Computed values

compound, symmetry, functional, maximum local magnetic moment [μ_B], net magnetization [T], FM stabilisation energy against the most favourable competing order [meV per magnetic atom]
Cd2Cr3RhTe8, "C2/c, #15", r2SCAN, 3.17, 0.27, 12